DFT-PBEsol run on InGa5BN7 [R3m] finished: calculated minimum direct band gap = 0.628 eV
DD-RSH-CAM run on indium tantalate (InTaO₄) [Cmmm], +4.5% biaxial strain in the (001) plane finished: calculated minimum direct band gap = 4.715 eV
GW (G0W0@HSE06) run on As₂STe₂ [R-3m] finished: calculated minimum direct band gap = 0.907 eV
LC-ωPBE run on Ni₃Si₃Ti₂Zr [P3m1], +3% biaxial strain in the (0001) plane finished: calculated minimum direct band gap = 5.658 eV
DFT-PBEsol run on IrSiTa [F-43m], -4.5% uniaxial strain along [111], other dimensions held finished: calculated minimum direct band gap = 1.118 eV
BLYP run on CuP₂Sc₃Te₂ [P-4m2] finished: calculated minimum direct band gap = 0.868 eV
DD-RSH-CAM run on NbO₄Tl [Pnc2], on the lattice of InNbO4 finished: calculated minimum direct band gap = 4.604 eV
r2SCAN+D3(BJ)-ATM run on Al₃As₄In₂Sb [Cm] finished: calculated minimum direct band gap = 1.253 eV
HLE17 run on Ba₂F₆Mg [I4/mmm], +1.5% biaxial strain in the (001) plane, other dimensions held finished: calculated minimum direct band gap = 8.516 eV
vdW-DF3-opt1 run on Ag3NbS2TeSe [Cm] finished: calculated minimum direct band gap = 1.674 eV
DFT-HSE06 run on Al₄AsP₂Sb [R3m] finished: calculated minimum direct band gap = 1.417 eV
DFT-HSE06 run on Al₃NP₂ [P3m1], -1% biaxial strain in the (0001) plane finished: calculated minimum direct band gap = 0.845 eV, ΔE vs. the undeformed cell = 2.295 meV atom⁻¹, average of the two in-plane principal stresses (tension taken as positive) = -2.199 GPa